First-principles data

We ran optPBE-vdW on Sb3Ga2N5 (space group #119) and found that its theoretical band-gap energy is 0.00 eV. When zirconium germanide (Zr3Ge4) (space group #63) (+1% biaxial strain in the (100) plane) is calculated with PET-MAD-S 1.6 (machine-learned potential), the volume is 19.0 Å³/atom. We ran SevenNet-0 (machine-learned potential) on AlGa3P2As2 (space group #8) (at 1 GPa) and found that its volume is 21.8 Å³/atom. We ran r²SCAN on sodium lithium ruthenium oxide (NaLiRu2O6) (space group #5) and found that its volume is 11.1 Å³/atom. When Ba5AgZn4 (space group P4/mmm) is calculated with r²SCAN, the cell length a is 4.053 Å, the lattice constant c is 20.66 Å, the ρ is 5.166 g/cm^3 and the average nearest-neighbor distance ⟨d_NN⟩ is 3.528 Å. We ran optB88-vdW on strontium sulfide (Sr2S3) (space group #2) (remark: doubtful) and found that its harmonic mean of the directional hole effective masses is 1.131 m_0. When Hg6S4SeTe (space group #156) is calculated with PET-OMat-S (machine-learned potential), the modulus of rigidity (Hill average) is 14.38 GPa, the polycrystalline Young's modulus (Hill) is 38.81 GPa, the elastic stiffness coefficient c11 is 61.65 GPa, the elastic stiffness coefficient c12 is 35.53 GPa, the elastic stiffness coefficient c13 is 28.55 GPa and the elastic stiffness coefficient c33 is 79.20 GPa. When C4H21NO6 (space group #11) (at 0.5 GPa) is calculated with r2SCAN+D4, the CBM effective mass is 0.86 m_0. When As2SeOBr2 (space group Pm) is calculated with DD-r2SCANH, the theoretical minimum vertical band gap is 2.459 eV. When intermetallic Nb2Ni7 (space group #12) is calculated with r²SCAN, the volume is 11.9 Å³/atom. We ran PBEsol on intermetallic MgMnCo2 (space group #166) (remark: doubtful) and found that its K_0 is 151 GPa. When intermetallic MnPd3Au4 (space group #71) is calculated with r²SCAN, the E_f is -0.25 eV atom⁻¹. When C2As2F12N2Te4 (space group P21/c) (at 0.5 GPa) is calculated with LDA, the CBM effective mass is 2.36 m_0. We ran r²SCAN on rubidium potassium zinc phosphide (Rb2K2ZnP2) (space group #166) (+3.6% uniaxial strain along [1-100]) and found that its ΔE vs. the undeformed cell is 3.273 meV/atom and its uniaxial stress σ (positive in tension) is 0.813 GPa. We ran HSE06 on intermetallic RuPt6Ni (space group #123) and found that its DOS within ~0.2 eV of E_F is 0.480 states/eV per atom, its spin polarization around the Fermi energy is -12.64 % and its maximum site-projected spin moment is 2.505 μB. When As2SeS2O2 (space group #15) is calculated with MACE-MPA-0+D3(BJ) (machine-learned potential), the frequency of the lowest Γ-point optical mode (negative values denote imaginary frequencies) is 58.41 1/cm.